According to PBE, La2CoFeO6 (space group Fm-3m) has a ΔH_f of -2.28 eV atom⁻¹.
According to LDA, rhombohedral In₂CO (space group R-3m) (remark: doubtful: it includes the strain energy of another functional's geometry) has a ΔH_f of -0.07 eV atom⁻¹.
At the MS2 level, Sr2PbSnO6 (space group Fm-3m) (remark: doubtful: it includes the strain energy of another functional's geometry) shows a ΔH_f of -2.08 eV atom⁻¹.
At the PBEsol level, trigonal BAlN₂ (space group P3m1) shows a ΔH_f of -1.06 eV atom⁻¹.
According to rev-vdW-DF2, trigonal GeBiSb₃Se₇ (space group P3m1) has a ΔH_f of -0.29 eV atom⁻¹.
According to TPSS, hexagonal RuCoNi₂ (space group P-6m2) (remark: doubtful: it includes the strain energy of another functional's geometry) has a ΔH_f of 0.14 eV atom⁻¹.
At the r2SCAN level, tetragonal Ba₂CaWSe₆ (space group I4/m) (remark: doubtful: it includes the strain energy of another functional's geometry) shows a ΔH_f of -1.41 eV atom⁻¹.
At the MACE-MPA-0 (machine-learned potential) level, tetragonal Co₂RuPd₂Si₅ (space group P4mm) (remark: doubtful: it relaxed to a cell whose proportions differ from the given one's by over 8%) shows a ΔH_f of -0.37 eV atom⁻¹.
At the PBEsol level, thiospinel NiCo₂S₄ shows a ΔH_f of -0.59 eV atom⁻¹.
At the rVV10 level, Li2PbSn (space group P4/mmm) (remark: doubtful: it includes the strain energy of another functional's geometry) shows a ΔH_f of -0.29 eV atom⁻¹.
At the r2SCAN level, cubic TiPtSi (space group F-43m) (remark: doubtful: it includes the strain energy of another functional's geometry) shows a ΔH_f of -1.06 eV atom⁻¹.
According to r²SCAN+rVV10, BiSbSe3 (space group Pnma) (remark: doubtful: it includes the strain energy of another functional's geometry) has a ΔH_f of -0.35 eV atom⁻¹.